1. Y2ScN3 (P-3m1, No. 164), interstitial silver: a hydrogen-like model (on r²SCAN's band mass) (remark: a hydrogen-like estimate) defect's donor level, below the conduction-band bottom 0.00 eV, defect's deepest level, from the nearer band edge 0.00 eV
2. La3InO6 (Cmc2_1, No. 36), interstitial hydrogen: r²SCAN, against HSE06's band edges defect's donor level, below the conduction-band bottom 1.09 eV, defect's acceptor level, above the valence-band top 3.18 eV, defect's deepest level, from the nearer band edge 1.09 eV, formation energy of interstitial H⁺ at the valence-band top, from H2 gas -1.99 eV
3. Ag3SbS4 (Pmn2_1, No. 31), interstitial nitrogen: r²SCAN, against HSE06's band edges defect's donor level, below the conduction-band bottom 0.54 eV, defect's acceptor level, above the valence-band top 0.91 eV, defect's deepest level, from the nearer band edge 0.54 eV
4. Sr3W2O9 (C2/c, No. 15), interstitial bromine: r²SCAN, against HSE06's band edges defect's donor level, below the conduction-band bottom 2.42 eV, defect's acceptor level, above the valence-band top 1.87 eV, defect's deepest level, from the nearer band edge 1.87 eV
5. bismuth oxysulfide (Bi2O2S) (Pnnm, No. 58), interstitial lithium: a hydrogen-like model (on r²SCAN's band mass) (remark: a hydrogen-like estimate) defect's donor level, below the conduction-band bottom 0.00 eV, defect's deepest level, from the nearer band edge 0.00 eV
6. Sr2Zr7O16 (R-3, No. 148), interstitial magnesium: r²SCAN, against HSE06's band edges defect's donor level, below the conduction-band bottom 1.19 eV, defect's deepest level, from the nearer band edge 1.19 eV
7. dolomite-type SrSn(BO3)2, interstitial manganese: r²SCAN, against HSE06's band edges defect's donor level, below the conduction-band bottom 2.68 eV, defect's acceptor level, above the valence-band top 5.53 eV, defect's deepest level, from the nearer band edge 2.68 eV
8. Cd2ZnTe3 (Cc, No. 9), bismuth incorporated on the cadmium sublattice: r²SCAN+rVV10, against HSE06's band edges defect's donor level, below the conduction-band bottom 0.39 eV, defect's deepest level, from the nearer band edge 0.39 eV
9. sillenite-type Bi12GeO20, interstitial potassium: a hydrogen-like model (on r²SCAN's band mass) (remark: a hydrogen-like estimate) defect's donor level, below the conduction-band bottom 0.01 eV, defect's deepest level, from the nearer band edge 0.01 eV
10. copper(I) thiocyanate (CuSCN) (P6_3mc, No. 186), silicon incorporated on the sulfur sublattice: r²SCAN, against HSE06's band edges defect's donor level, below the conduction-band bottom 2.62 eV, defect's acceptor level, above the valence-band top 1.61 eV, defect's deepest level, from the nearer band edge 1.59 eV
11. monoclinic zirconia, nickel incorporated on the zirconium sublattice: r²SCAN, against HSE06's band edges defect's donor level, below the conduction-band bottom 4.31 eV, defect's acceptor level, above the valence-band top 1.52 eV, defect's deepest level, from the nearer band edge 1.88 eV
12. MgCdGe2As4 (I-4, No. 82), germanium antisite on the magnesium site: r²SCAN+rVV10, against HSE06's band edges defect's donor level, below the conduction-band bottom 0.24 eV, defect's deepest level, from the nearer band edge 0.42 eV